DFT results

When a C atom (in C14H17Ru; bonded to 3 H and C; 4.9 Å above the adsorbate-free surface's top heavy atom) of reacted Ru(EtCp)2 (split into C14H17Ru (on Ir) and H (on Ir)) on pristine iridium (111) substrate (θ = 0.98 nm⁻²) is calculated with r2SCAN on r2SCAN+rVV10 geometries (remark: other products may be lower; the hole is probably overscreened in this small cell; a charge-transfer final state, so the main line may lie higher), the Bader charge of C with the core hole (hole charge included) is -1.11 e and the screening electrons gained by the adsorbate with the core hole (Bader count, which overstates charge transfer) is 0.74.
We ran detailed balance with unit sticking on RPBE//rev-vdW-DF2 on CH2CHCHCCH2 adsorbed on Si-terminated PtSi(011) (axes b < a < c) (remark: the same calculation in rev-vdW-DF2 missed its lab check on binding energies) and found that its lg(k_des/s⁻¹) at T = 200 °C is -1.7, its lg(k_des/s⁻¹) at T = 300 °C is 1.8 and its lg(k_des/s⁻¹) at T = 400 °C is 4.3.
We ran RPBE//r2SCAN+rVV10 on the reaction H(g) → H(surface) on initially bare CoSi2(111), ending in a Si-Co-Si trilayer, after adsorbing 24.6 H per nm² (1.10 nm^2 surface supercell) (remark: not checked against measurements; a rebuilt layer, which a real surface needn't reach) and found that its mean ΔE_rxn from zero up to this coverage is -2.21 eV.
When a neutral As atom on Si's site in clean Si(001)-(2×1) surface with P as the topmost atomic layer (periodic surface cell, 2.36 nm²) is calculated with r2SCAN+rVV10 (remark: this method missed its lab check), the segregation energy from the ninth to the second atomic layer, negative if favourable is 0.02 eV, the layer-9-to-layer-3 segregation energy, inter-row position, negative values favour segregation is 0.06 eV, the ΔE_seg (L9 → L3, sub-dimer-row site), <0 favourable is -0.21 eV, the energy change on moving the atom from the ninth to the fourth layer, between dimer rows is 0.05 eV, the energy of the atom in the fourth layer under a dimer row relative to the ninth layer is -0.11 eV and the E_seg, 9th → 6th layer (negative if favorable) is -0.02 eV.
When the removal of one surface atom as Mo(g) on Mo(110) + 4.8 F/nm² (adsorbed on the bare surface) (0.84 nm^2 surface supercell) is calculated with rev-vdW-DF2//r2SCAN+rVV10 (remark: not checked against measurements; an upper bound), the ΔE_removal at the most favorable site found, with any ligands drawn from the surface is 6.87 eV.
When an isolated system of one neutral beryllium atom and one neutral technetium atom (lowest electronic state found, unrestricted calculation) is calculated with scalar-relativistic r2SCAN, the S² expectation value at an internuclear distance of 1.4 Å is 3.98, the S² expectation value at an internuclear distance of 1.5 Å is 3.93, the S² expectation value at an internuclear distance of 1.6 Å is 3.91, the S² expectation value at an internuclear distance of 1.8 Å is 3.96 and the S² expectation value at an internuclear distance of 2 Å is 4.12.
We ran r2SCAN on an O atom (bonded to 1 In, 1 Ga and 2 Zn; 3.16 Å from the defect) at an O vacancy (charge 0; the missing O was bonded to 1 Ga and 3 Zn; nearest metals Ga at 1.6 Å, Zn at 1.8 Å, Zn at 1.8 Å, Zn at 3.1 Å and Ga at 3.4 Å) in InGaZnO4 (amorphous, quench rate = 3 K/ps) (remark: not checked against measurements; a learned potential made the glass; with the core hole its sign may differ) and found that its O 1s XPS binding energy shift (initial-state approximation) referenced to the mean of all O sites in the defect-free film is 0.44 eV and its defect-induced initial-state shift in the O 1s binding energy of the same atom is -0.07 eV.
When Cu dissolved in rhenium (Re) in P6_3/mmc, No. 194 is calculated with optB86b-vdW on r2SCAN geometries (remark: the same calculation in r2SCAN missed its lab check on differences between solutes), the Q_vac (equilibrium, from the most stable site) is 4.96 eV.
We ran RPA+rSE@PBEsol//r2SCAN+rVV10 on AlMe2Cl adsorbed on the bare MgO(100) surface (intact molecule, surface coverage 0.71 nm^-2) (remark: not checked against measurements; counts from the monomer, though the vapour can be largely dimers) and found that its binding energy to the surface (negative if bound) is -2.13 eV.
When gaseous RhHCl⁻ (triplet, anion of: chlorohydridorhodium) is calculated with B2GP-PLYP-D3(BJ)//ωB97X-D3(BJ) (remark: the singlet is spin-contaminated, so the true gap is probably about twice this), the triplet-to-singlet electronic energy change is 0.34 eV.
When interstitial Mo in monoclinic HfO2 in P21/c (net spin 1 μB at charge -1 and 0 μB at charge -2) is calculated with r2SCAN (remark: such energies were too low in their lab check), the vertical photoionization energy for electron emission from charge state -2 is 0.98 eV.
We ran r2SCAN+rVV10 on monoclinic (P21/c) Hf0.75Zr0.25O2 with Ba on 3.12% of the cation sites and compensating vacancies on 1.56% of the O sites (stress-free, one quasi-random Hf23Zr8BaO63 cell) and found that its ⟨ε^S⟩, static relative permittivity is 18.2, its smallest principal component of the clamped static dielectric tensor is 15.1, its middle principal static relative permittivity at fixed strain is 19.4 and its highest principal component of the static clamped-strain permittivity is 20.2.
When the P interstitial (P_i) in α-silicon nitride in P31c, No. 159 is calculated with HSE06 (remark: a lower state may be missing; the host's gap may be too narrow; this method missed its lab check), the transition level ε(+3/+2) measured from the VBM is 0.77 eV, the transition level ε(+3/+2) measured down from the CBM is 5.37 eV, the transition level ε(+2/+1) measured from the VBM is 1.82 eV, the transition level ε(+2/+1) measured down from the CBM is 4.32 eV, the transition level ε(+1/0) measured from the VBM is 2.54 eV and the transition level ε(+1/0) measured down from the CBM is 3.59 eV.
When the gas-phase dissociation Ru(allyl)Br → RuBr + allyl is calculated with CCSD(T)//ωB97X-D3(BJ) (remark: not checked against measurements), the bond dissociation energy at 0 K is 3.26 eV.
When cation-anion co-doped ZrO2 (Ta on 12.5% of metal sites, N on 6.25% of anion sites) in the antipolar orthorhombic Pbca phase (fully relaxed, single Zr28Ta4O60N4 SQS) is calculated with r2SCAN (remark: not checked against measurements), the minimum pseudocubic lattice parameter is 5.024 angstrom, the b_pc (a_pc ≤ b_pc ≤ c_pc) is 5.088 angstrom and the largest pseudocubic lattice parameter is 5.250 angstrom.
When the reaction Ge2H6(g) → Ge2H5* + H* (dissociative adsorption) at neighbouring atoms of two dimers in one row (bare Si and bare Si) on otherwise H-saturated Si(001)(2×1) (periodic surface cell, 2.36 nm²) is calculated with r2SCAN+rVV10, the bond distance of the new Ge-Si bond in the product state is 2.38 angstrom and the bond distance of the new H-Si bond in the product state is 1.49 angstrom.
We ran rev-vdW-DF2 on the reaction Al(CH3)(Cp)* → Al(Cp)* + CH3* on Al/Co-terminated CoAl(110) and found that its transition-state Al–C bond length for the bond being broken is 2.47 angstrom, its transition-state imaginary-mode wavenumber with immobile slab atoms, sign dropped is 158 1/cm, its net QTAIM charge on the adsorbate in the transition state is -0.38 e and its change in forward activation energy on including zero-point energy is -0.04 eV.
We ran ωB97M-V/C-PCM//B3LYP-D4 on the aqueous cleavage of the Si-O bond of Si(OH)2(O⁻)-OSiH3 (a cluster model of SiO2 in an alkali) by water (helped by H3PO4) (3 additional explicit water molecules, 1 M etchant, associative mechanism) (remark: this method missed its lab check) and found that its Gibbs free energy of the product complex relative to the separated reactants at 25 °C is -54.9 kJ mol⁻¹.
When fluorite-type LaH2 in Fm-3m (r2SCAN structure) is calculated with HSE06 + Boltzmann transport with a constant mean free path (remark: the same calculation in r2SCAN missed its lab check), the ordinary low-field Hall coefficient R_H at 295 K (negative for electrons) is -0.078 ×10⁻¹⁰ m³/C.
We ran HSE06 ΔSCF on an Al atom (bonded to 4 O at 1.85 to 1.92 Å; 2.0 Å from the defect's centre; 4.6 Å into the amorphous Al2O3 from the interface) at an O vacancy (charge 0; 4.5 Å into the amorphous Al2O3 from the interface) in a stack of Al2O3 on In0.5Ga0.5As(001) (cation-term.) (remark: atoms' shifts narrowly missed their lab check; one small model of the interface; the alloy is an ordered stand-in; the frozen core made Al's shifts 12% off in test molecules) and found that its Al 2p BE shift (reference: mean peak position inside the amorphous Al2O3, defect absent) is -0.22 eV.
When Cl at a subsurface interstitial site of Al-terminated RuAl(100) (1.4 Cl atoms/nm², lowest-energy site 2.15–4.3 Å below the surface) is calculated with rev-vdW-DF2 (remark: this method missed its lab check on pure metals), the formation energy of absorbed chlorine from HCl(g) with ½ H2(g) as byproduct (negative means exothermic) is 5.35 eV and the energy relative to the Cl adatom is 7.34 eV.
When the reaction NH3(g) → NH2* + H* (dissociative adsorption; NH2 goes to the Ga atom and H to the N atom) at two bonded surface atoms (bare Ga and bare N) on GaN (10-10) (clean, 1 Al in nearest like top-layer site not bonded to reaction site) (periodic surface cell, 1.32 nm²) is calculated with RPBE//r2SCAN+rVV10 (remark: not checked against measurements; the adsorbed state is at another site), the adsorption energy before reaction (negative if bound) is -1.41 eV.
When an O vacancy with added NH near the interface of amorphous Al2O3 on amorphous InGaZnO4 (1.5 Å into the amorphous InGaZnO4 from interface 1) is calculated with HSE06 (remark: one site in one model), the total spin moment in charge state 0 is 0.00 Bohr magnetons.
When OBO adsorbed on Ru(0001) is calculated with RPBE//rev-vdW-DF2 (remark: the same calculation in rev-vdW-DF2 missed its lab check), the formation energy w.r.t. H2O(g) + BH3(g) + H2(g) is -2.03 eV.